DFT results

According to MACE-MPA-0 (machine-learned potential), Au<sub>2</sub>CuAl<sub>3</sub> intermetallic in P-3m1, No. 164 has a lowest optical-branch frequency at the BZ center (negative for an imaginary mode) of 21.15 cm-1.

According to HSE06, iron disilicide in P4/mmm, No. 123 (-2.4% equibiaxial strain in (001)) has a lowest optical-branch frequency at the BZ center (negative for an imaginary mode) of 243.5 cm-1.

According to PBEsol, Cu<sub>3</sub>SeF<sub>2</sub> in Immm, No. 71 (with the lattice vectors of Ag<sub>3</sub>SeF<sub>2</sub>) has a lowest optical-branch frequency at the BZ center (negative for an imaginary mode) of -54.29 cm-1.

According to r2SCAN, Al<sub>3</sub>BP<sub>3</sub>Sb in Amm2, No. 38 has a lowest optical-branch frequency at the BZ center (negative for an imaginary mode) of 90.64 cm-1, an average κ<sub>L</sub> at 300 K of 52.18 W/mK and an orientation-averaged phonon thermal conductivity at 300 K for isotopically pure material of 53.39 W/mK.

At the PBEsol level, ordered Zn<sub>0.25</sub>Hg<sub>0.75</sub>Te in R3m, No. 160 (with the lattice vectors of ZnCd<sub>3</sub>Te<sub>4</sub>) shows a lowest optical-branch frequency at the BZ center (negative for an imaginary mode) of 18.60 cm-1.

At the LDA level, kesterite-type Cu<sub>2</sub>ZnGeTe<sub>4</sub> shows a lowest optical-branch frequency at the BZ center (negative for an imaginary mode) of 55.40 cm-1.

According to PBEsol, SnGe in Pmna (+2% uniaxial strain along [010]) has a lowest optical-branch frequency at the BZ center (negative for an imaginary mode) of 33.22 cm-1.

According to PET-MAD-S 1.6 (machine-learned potential), ordered Cd<sub>0.5</sub>Hg<sub>0.25</sub>Zn<sub>0.25</sub>Te in R3m, No. 160 has a lowest optical-branch frequency at the BZ center (negative for an imaginary mode) of 18.58 cm-1, an average κ<sub>L</sub> at 300 K of 1.740 W/mK, a κ<sub>L</sub> perpendicular to c at 300 K of 2.068 W/mK, a phonon thermal conductivity along the c-axis at 300 K of 1.082 W/mK and an orientation-averaged phonon thermal conductivity at 300 K for isotopically pure material of 1.756 W/mK.

At the HSE06+D3(BJ) level, zirconium ditelluride in R-3m, No. 166 shows a lowest optical-branch frequency at the BZ center (negative for an imaginary mode) of 104.7 cm-1.

According to PBEsol, Ga3Al2P3Sb2 in R3m has a lowest optical-branch frequency at the BZ center (negative for an imaginary mode) of 38.36 cm-1, an average κ<sub>L</sub> at 300 K of 16.70 W/mK, a κ<sub>L</sub> perpendicular to c at 300 K of 20.45 W/mK and an orientation-averaged phonon thermal conductivity at 300 K for isotopically pure material of 17.02 W/mK.

According to r2SCAN, barium chromium fluoride (BaCrF<sub>6</sub>) in R-3m, No. 166 (+1% equibiaxial strain in (0001)) (remark: doubtful: the run may have ended in a false, metastable or unconverged electronic or spin state) has a lowest optical-branch frequency at the BZ center (negative for an imaginary mode) of -631.2 cm-1.

According to HSE06, Ti<sub>6</sub>Mn<sub>3</sub>TlCd<sub>2</sub> intermetallic in Cmmm, No. 65 has a lowest optical-branch frequency at the BZ center (negative for an imaginary mode) of 83.18 cm-1.

At the r2SCAN level, TiNb4 in R-3m shows a lowest optical-branch frequency at the BZ center (negative for an imaginary mode) of 122.8 cm-1.

At the SevenNet-l3i5 (machine-learned potential) level, Mo<sub>2</sub>Ru<sub>3</sub>Ni intermetallic in P-6m2, No. 187 (+6.75% [11-20]/[1-100] shear strain) shows a lowest optical-branch frequency at the BZ center (negative for an imaginary mode) of 29.49 cm-1.

According to PBEsol, Al<sub>2</sub>SSe<sub>2</sub> in Cc, No. 9 has a lowest optical-branch frequency at the BZ center (negative for an imaginary mode) of 66.19 cm-1, an average high-frequency dielectric constant of 5.816 and a long-wavelength index of refraction (isotropic average) of 2.412.

At the PBEsol level, copper silver chloride (Cu<sub>3</sub>AgCl<sub>4</sub>) in I-42m, No. 121 (ε<sub>biax</sub> = +1.6% in the (001) plane, all other strains zero) shows a lowest optical-branch frequency at the BZ center (negative for an imaginary mode) of 26.29 cm-1.

At the optB88-vdW level, diniobium carbide in P-3m1, No. 164 shows a lowest optical-branch frequency at the BZ center (negative for an imaginary mode) of 145.4 cm-1.

At the MACE-MPA-0 (machine-learned potential) level, BaPt<sub>2</sub>Cd<sub>2</sub> intermetallic in I4/mmm, No. 139 (at 3 gigapascals) shows a lowest optical-branch frequency at the BZ center (negative for an imaginary mode) of 59.57 cm-1.

At the PBEsol level, ordered HfTa<sub>0.5</sub>Nb<sub>0.5</sub>Ge in Immm, No. 71 shows a lowest optical-branch frequency at the BZ center (negative for an imaginary mode) of 90.71 cm-1.

At the PBEsol level, hafnium niobium oxide (HfNb<sub>2</sub>O<sub>7</sub>) in Pa-3, No. 205 (at 2 gigapascals) shows a lowest optical-branch frequency at the BZ center (negative for an imaginary mode) of 36.92 cm-1, an average high-frequency dielectric constant of 3.563, a long-wavelength index of refraction (isotropic average) of 1.887 and an extraordinary minus ordinary refractive index of 0.000.

At the SevenNet-0 (machine-learned potential) level, Sc<sub>2</sub>B<sub>2</sub>O<sub>4</sub>SeS in Cm, No. 8 shows a lowest optical-branch frequency at the BZ center (negative for an imaginary mode) of 83.39 cm-1.

At the HSEsol level, cesium gold sulfide (CsAuS<sub>3</sub>) in C2/c, No. 15 shows a lowest optical-branch frequency at the BZ center (negative for an imaginary mode) of 22.54 cm-1.

According to LDA, titanium nitride (+1% equibiaxial strain in (111)) has a lowest optical-branch frequency at the BZ center (negative for an imaginary mode) of 536.3 cm-1.

According to PBEsol, L12 Mn<sub>3</sub>Ge in Pm-3m, No. 221 (-2% equibiaxial strain in (001)) has a lowest optical-branch frequency at the BZ center (negative for an imaginary mode) of 189.7 cm-1.